DFT results

## rhombohedral KSTeY [R3m]
HSE06 results
remark: without LO-TO splitting
highest zone-center phonon: 241 cm-1